Be7Cu2Te8 in No. 115 by DFT (r2SCAN) -> calculated E_g 1.2 eV
Dy2Al3Si2 in C2/m by DFT (r2SCAN) (remark: 4f levels left out) -> calculated E_g 0.0 eV
VIrO4 in No. 18, non-spin-polarized by r2SCAN+rVV10 -> calculated E_g 0.3 eV
Na2ZrSe3 in C2/m by DFT (r2SCAN) -> calculated E_g 1.7 eV
strontium fluorosilicate in No. 225 by evGW0 -> calculated E_g 12.7 eV
Ir2Sc2Lu5S2 in No. 44 by DFT (PBE) -> calculated E_g 0.0 eV
GaAuRb2Cl6 in No. 225 by hybrid DFT (HSE06) -> calculated E_g 0.6 eV
AlCo2Si2 in No. 164 by DFT (LDA) -> calculated E_g 0.0 eV
Zn2Hf3Ta2O13 in P1, no spin by hybrid DFT (HSE06) -> calculated E_g 5.0 eV
SrPd2Sn2 in P4/nmm by DFT (r2SCAN) -> calculated E_g 0.0 eV
WTa3S8 in No. 44 by r2SCAN+rVV10 -> calculated E_g 0.0 eV
K2PdCl2F2 in Cmmm by hybrid DFT (HSE06) -> calculated E_g 3.1 eV
potassium bromate in No. 160 by hybrid DFT (HSE06) -> calculated E_g 5.2 eV
TaI2Cl2 in No. 71 by evGW0 -> calculated E_g 2.5 eV
Be4CsAs3 in No. 123 by r2SCAN+rVV10 -> calculated E_g 0.8 eV
Sn3Ir2RhZr3 in No. 189 by DFT (r2SCAN) -> calculated E_g 0.0 eV
LiCsS in No. 64 by hybrid DFT (HSE06) -> calculated E_g 3.8 eV
gallium(II) sulfide in No. 58 by hybrid DFT (HSE06) -> calculated E_g 2.6 eV; vs measured: GaS (P63/mmc): band gap 2.5 eV
InCuBaP2 in No. 119 by r2SCAN+rVV10 -> calculated E_g 0.3 eV
ScLaF6 in No. 225 by r2SCAN+U -> calculated E_g 7.6 eV
SnSrN2 in No. 122 by hybrid DFT (HSE06) -> calculated E_g 2.2 eV
Hg3Cs2Te2O10 in No. 12 by hybrid DFT (HSE06) -> calculated E_g 2.1 eV
SiO2 in I4/mcm by DFT (r2SCAN) -> calculated E_g 5.7 eV; vs measured: SiO2 (phase not stated): band gap 9.0 eV (indirect)
C5H3NI2 in No. 42 by hybrid DFT (HSE06) -> calculated E_g 4.0 eV